Calculated properties

The reaction Si-CH3 + HF → Si-F + CH4 of one molecule with one Si-CH3 bond in amorphous carbon-doped silicon oxide (SiCOH) with a methyl/Si molar ratio of unity (represented by Si₂₂C₂₂O₃₃H₆₆) (for one 1.86 Å Si–C bond selected for low transition-state energy, attacked Si coordinated by 2 O and 2 C, leaving C by 3 H and 1 Si, at 110°, 111° and 112° to the breaking bond) was studied in rev-vdW-DF2 on r2SCAN+rVV10 geometries (remark: barely checked against measurements; the glass is a bond-switching model; probably about 0.2 eV too low, to judge by coupled cluster on molecules), where its ΔE‡ (relative to the separated gas molecule and glass) equals 1.23 eV and its ΔE‡ relative to the molecule's lowest minimum beside the bond equals 1.72 eV. A Feᵢ center in beta-Si₃N₄ (charge +2, spin 2, about Ci symmetry, nucleus: Si with 4 N at 1.72 to 1.78 Å, 3.47 Å from the atom with the most spin, mean of 2 alike, the 3rd highest in isotropic coupling's size of 3 such) was studied in HSE06 (remark: the isotropic part lacks core polarization), where its eigenvalue of A(²⁹Si) closest to zero equals 0.14 MHz, its intermediate-magnitude principal value of the ²⁹Si hyperfine tensor equals 0.30 MHz and its largest-magnitude principal value of the ²⁹Si hyperfine tensor equals -0.81 MHz.